DFT results

1. In6GaAlN8 [P3m1], +3% biaxial strain in the (0001) plane: GFN1-xTB (tight binding) V/N 16.6 Å³ per atom